[N12] LaFeAl₃ in Pm3̄m: cell volume per atom = 18.6 Å^3/atom